Q: What does r2SCAN give for Ca2Al3Ge(01-15) surface in #166?
A: The work function is 3.37 eV.

Task: estimate the r2SCAN result for Sc3Se(301) surface in #62.
Answer: work function 3.06 eV

Q: What does r2SCAN+rVV10 give for YNiBN(111) surface in #129 (ISPIN = 1)?
A: The work function is 3.15 eV.

Task: estimate the r2SCAN result for CeFe2Si2(103) surface in #139.
Answer: work function 3.65 eV

Task: estimate the RPBE result for Cu5Au3(111) surface in #65.
Answer: work function 4.51 eV

Task: estimate the r2SCAN result for the (0001) surface of LiNi6Ga6 in P6/mmm (no spin).
Answer: work function 4.46 eV

Task: estimate the r2SCAN result for NbBe4(103) surface in #139.
Answer: work function 4.55 eV

Q: What does r2SCAN give for CaNi2Zn3(20-21) surface in #191 (ISPIN = 1)?
A: The work function is 4.00 eV.